Crystal & Space group & Case & Functional & Remark & Result \\
\hline
gaseous PMe(NHtBu) & - & name: (tert-butylamido)(methyl)phosphorus & ωB97M-V//ωB97X-D3(BJ) & not checked against measurements & adiabatic ionization energy 6.08 eV \\
a-InGaZnO (In:Ga:Zn = 1:1:2) & - & Ga atom (bonded to 4 O at 1.81 to 1.92 Å), defect-free, quenched sample 4 & DFT (r2SCAN) & such values missed their lab check; a learned potential made the glass & quadrupole coupling C_Q of ⁷¹Ga 26.9 MHz; field-gradient asymmetry η 0.35 \\
reaction CCl$_2$I(g) → CClI(g) + Cl(g) & - & - & B2GP-PLYP-D3(BJ)//ωB97X-D3(BJ) & not checked against measurements & bond dissociation energy at 0 K 3.03 eV \\
CClBr$_3$⁺(g) dissociating from its rearranged geometry to CBr$_3$(g) and Cl⁺(g) & - & - & ωB97M-V//ωB97X-D3(BJ) & not checked against measurements; the ion is at best metastable & dissociation energy at 0 K 5.81 eV \\
4H-SiC & - & S-for-C substitution, in its lowest form at each charge & DFT (r2SCAN) & not checked against measurements & relaxation volume (charge +2, Fermi level at the valence band top) 9.9 Å³; relaxation volume (charge +2, Fermi level at the conduction band bottom) 10.6 Å³; slope of the formation energy with tensile biaxial strain in the (001) plane (charge +2, Fermi level at the valence band top) -327 meV/%; slope of the formation energy with tensile strain under uniaxial stress along [100] (charge +2, Fermi level at the valence band top) -131 meV/% \\
gaseous Ti(OMe) & - & name: methoxotitanium & ωB97X-D3(BJ) & a ground state's spin is unsure & Ti-O distance 1.819 Å \\
thermal ALD of NiAl on Al/Ni-terminated NiAl(110) from Ni(CH2CHCH2)Cp, then AlCl3, then H2 & - & doses: 10 Pa for 2 s then 100 Pa for 10 s then 100 Pa for 10 s, with 5 s purges & a mean-field microkinetic model on RPBE//rev-vdW-DF2 (worse than guessing on published processes) & this model missed its lab check; the model has no sink for the precursor's carbon, so any that stays limits growth; no growth of NiAl; that may be false, as this functional puts deposition too far uphill & net Al growth per cycle (100 °C) 0.00 atoms/nm²; net Ni growth per cycle (100 °C) 0.00 atoms/nm²; net Al growth per cycle (200 °C) 0.00 atoms/nm²; net Ni growth per cycle (200 °C) 0.00 atoms/nm²; net Al growth per cycle (300 °C) 0.00 atoms/nm²; net Ni growth per cycle (300 °C) 0.00 atoms/nm² \\
HfZrO$_4$ & P$\bar{1}$ & In-for-Hf substitution, an ordered alloy, with the pure elements as reservoirs & hybrid DFT (HSE06) & a hybrid suits this metal reservoir poorly; not checked against measurements & formation energy with Fermi level in mid gap 6.65 eV; most stable charge with Fermi level in mid gap -1 e; formation energy with Fermi level at valence band top (charge +2) 7.00 eV; formation energy with Fermi level at valence band top (charge +1) 7.58 eV; formation energy with Fermi level at valence band top (charge -1) 9.38 eV \\